Calculated properties

When the Cs3Rb2CuSb2(10-10) surface (space group #166) (9.0 Å thick film) is calculated with HISS, the ionisation energy is 1.50 eV.
We ran r2SCAN+SOC on a V_{Er}^{0} center in ErIr2Si2 (space group #139) (periodic cell with 25 atoms) (remark: doubtful) and found that its density of states N(E) averaged over approximately EF ± 0.4 eV is 0.594 states/eV per atom.
When ZrNi4Cu (space group #216) is calculated with WC, the density of states N(E) averaged over approximately EF ± 0.4 eV is 0.726 states/eV per atom.
When a V_{N}^{0} center (site 1 of 5) in Al2B4N5As (space group #8) (periodic cell with 24 atoms) is calculated with OFR2, the computed highest occupied to lowest unoccupied eigenvalue gap is 0.000 eV.
We ran r2SCAN on Ta3V8Au (space group #156) and found that its density of states N(E) averaged over approximately EF ± 0.4 eV is 0.953 states/eV per atom.
When CuSnSb (space group #156) is calculated with rVV10, the average volume per atom is 24.8 A^3/atom.
We ran PBEsol on WHf2S6 (space group #162) and found that its density of states N(E) averaged over approximately EF ± 0.4 eV is 0.545 states/eV per atom.
We ran r2SCAN+D3(BJ) on In5SbTe9 (space group #157) and found that its density of states N(E) averaged over approximately EF ± 0.4 eV is 0.224 states/eV per atom.
We ran HSE06 on Ga substituting for Li in ilmenite-type LiNbO3 (space group R-3) (1 in 8) and found that its substitution energy is 3.80 eV.
When a P_{O} center in Zr6NO (space group #163) (sublattice concentration 1/4) is calculated with PBEsol, the density of states N(E) averaged over approximately EF ± 0.4 eV is 0.726 states/eV per atom.
We ran r2SCAN+rVV10 on MnNi5 (space group #69) (remark: doubtful) and found that its density of states N(E) averaged over approximately EF ± 0.4 eV is 1.018 states/eV per atom, its electron spin polarization in an energy window around EF is -66.13 % and its largest on-site spin moment is 3.654 Bohr magnetons.
When a sheet of TeSe2 (space group C2) (3 layers) is calculated with r2SCAN+D3(BJ) (remark: doubtful), the electron effective mass is 0.31 m_e.
When PtBiSe (space group #31) is calculated with r2SCAN, the a is 4.148 Å, the unit-cell edge length b is 5.314 Å, the lattice parameter c is 6.502 Å, the theoretical density is 11.19 g/cm3, the mean distance to the closest neighbouring atom is 2.643 Å and the average nearest-neighbor distance around Bi (CN = 4) is 2.768 Å.
We ran HSE06 on an Yb_{Cu}^{0} center in YbCu4Al8 (space group #71) (26-atom cell, chemical potentials of the pure elements) (remark: doubtful: it includes the strain energy of another functional's geometry) and found that its formation energy E_f is 3.99 eV.
When a (110) film of MgSbSe2Br (about 11 Å thick (on the ordered crystal's own axes), with Cl for the outermost Br) is calculated with HISS+SOC, the computed minimum direct band gap is 2.670 eV.
We ran mBEEF on a La_{Mg}^{0} center in Mg2LaSi2 (space group #139) (periodic cell with 25 atoms) and found that its density of states N(E) averaged over approximately EF ± 0.4 eV is 0.424 states/eV per atom.